formula; space group; theory; remark; result
PdIrNb₂; P4/mmm, no. 123; r2SCAN; -; "Nb 4d partial density of states at the Fermi level per eV per Nb atom 1.01; Ir 5d partial density of states at the Fermi level per eV per Ir atom 0.39; Pd 4d partial density of states at the Fermi level per eV per Pd atom 0.26"
CuPtFe₂; P4/mmm, no. 123; r2SCAN; -; volume 13 Å³ per atom
K2ZnSe2; Ibam; r2SCAN+rVV10; -; "average Bader volume of K 22.5 Å³; average Bader volume of Zn 13.7 Å³; average Bader volume of Se 42.4 Å³"
LuKTe₂; R3̄m, no. 166; r2SCAN+rVV10; -; volume 34 Å³ per atom
Al₂GaNi₆; P3̄m1, no. 164; r2SCAN; elastically unstable; volumetric mass density 7.78 g cm⁻³
IrCoBaO₆; P312, no. 149; r2SCAN+U; -; "effective hole mass parallel to the ab plane 15 m₀; effective mass of holes in the c direction 8.2 m₀"
orthorhombic perovskite yttrium orthocobaltite; -; r2SCAN+U; -; "mean net atomic charge of Y from Bader analysis 2.25 e; mean net atomic charge of Co from Bader analysis 1.50 e; mean net atomic charge of O from Bader analysis -1.25 e"
Al₆Cu₂Pt; Immm, no. 71; r2SCAN; -; "bare Drude plasma energy 7.41 eV; minimum principal-axis bare plasma energy ħω_p,min 7.20 eV; first (lowest) plasmon energy 2.33 eV; width Δ(ħω) of the transparency band above the plasmon 0.00 eV; localized surface plasmon resonance quality factor −ε1/ε2 at 633 nm 2.3; total solar absorptance of an opaque surface 26 %"
RhNiCr₂; P4/mmm, no. 123; r2SCAN; -; "distance between nearest chromium atoms 2.60 angstrom; nearest-neighbour bond length d(Ni–Rh) 2.60 angstrom"
GaZn₄Ag₂; C2/m, no. 12; r2SCAN; -; "average Bader volume of Ag 19.1 Å³; average Bader volume of Zn 14.8 Å³; average Bader volume of Ga 15.0 Å³"
MgFe₄P₄O₁₆; P1, no. 1; r2SCAN+U; -; theoretical band-gap energy 1.2 eV
NbAgK₂S₄; Fddd, no. 70; r2SCAN+rVV10; -; "mean net atomic charge of K from Bader analysis 0.84 e; mean net atomic charge of Ag from Bader analysis 0.32 e; mean net atomic charge of Nb from Bader analysis 1.85 e; mean net atomic charge of S from Bader analysis -0.96 e"
Zn₁₁AgZr; C2/m, no. 12; r2SCAN; metallic, and in good metals electrons carry most of the heat; "B/G ratio 1.77; vl 4.89 km s⁻¹; S-wave velocity VS 2.78 km s⁻¹; average elastic wave velocity vm 3.09 km s⁻¹; θD 373 K; minimum lattice thermal conductivity 0.96 W/m·K"
In4Sn5Bi; P4/mmm; r2SCAN; -; volume 27 Å³ per atom
La3Ni4Sb4; Immm; r2SCAN; -; "spectral reflectance R(λ) at 450 nm 40 %; spectral reflectance R(λ) at 550 nm 41 %; spectral reflectance R(λ) at 633 nm 44 %; spectral reflectance R(λ) at 650 nm 45 %"
CoZnCa₄Si₄O₁₄; P4̄, no. 81; r2SCAN+U; -; "electron effective mass in the ab plane 0.47 m₀; me* along c 0.55 m₀"